When the reaction [C2H4S2]H* + MoO2Cl2 → [C2H4S2]MoO2Cl* + HCl at a full inhibitor layer of 1,2-ethanedithiol (bound by ethanedithiol → C2H5S2* + ½ H2; 3.4 per nm²) on clean TiN(100) surface (1.78 nm² slab cell, gas phase at 10 Pa) is calculated with transition-state theory on optB88-vdW//r2SCAN+rVV10 (remark: not checked against measurements; a higher saddle may lie on the way; an unconfirmed saddle; the reference layer relaxed to a lower form; with estimated vibrations), the Arrhenius activation energy at 400 °C, relative to the adsorbed state is 0.87 eV, the log10 of the surface reaction rate constant relative to the adsorbed state, k in s⁻¹, T = 400 °C is 6.7 and the log10 of the probability of reaction per gas-surface collision at 400 °C is -0.1.